First-principles data

(-111) facet of monoclinic ZrO2 hydroxylated to 4.5 bridging OH sites per nm², band of the torsion of OH bonded to Zr (mixed with the bend of OH bonded to Hf and Zr; one mode per cell) at the reacting site after the step O-HfCl3* + H2O → O-HfCl2(OH)* + HCl (earlier: HfCl4 binds at O-H and loses Cl as HCl), 1.3 nm² cell by r2SCAN+rVV10 (remark: the product may have lower forms) → contrib. of named motion to band 60 %